Simulation summary

formula  system  method  remark  ⁶⁷Zn quadrupole coupling constant (C_Q) [MHz]
low-density amorphous InGaZnO₄ (5.24 g/cm³)  Zn atom (bonded to 4 O; to 3 O without the defect; 3.98 Å from the defect) at interstitial H (charge -1; as a hydroxyl; nearest metals Zn at 2.4 Å, Zn at 2.5 Å, Zn at 2.6 Å, In at 3.1 Å and Ga at 3.3 Å)  LAK on r²SCAN geometries  such values missed their lab check; a learned potential made the glass; metals trap two of the electrons, and in HSE06 such forms are almost never as stable as charge +1; includes a lasting rearrangement of the glass  -30.6